DFT results

With DD-r²SCANH, we obtain for trigonal Al6BN8Y [P3m1] a calculated minimum direct band gap of 4.554 eV.

Calculations on UV2 [Fd-3m] (+4.5% uniaxial strain along [001]) with DFT (r2SCAN) yield a density of states within about 0.2 eV of the Fermi energy of 1.871 states/eV per atom, an elastic strain energy of 15.84 meV atom⁻¹ and a σ (uniaxial, tension positive) of 6.855 GPa.

Calculations on Sr3PbSn2O9 [P-3m1] with hybrid DFT (HSE06) yield a calculated band gap E_g of 1.9 eV.

With SCAN+rVV10, we obtain for MgNiAgIn [P-42m] a density of states within about 0.4 eV of the Fermi energy of 0.394 states/eV per atom.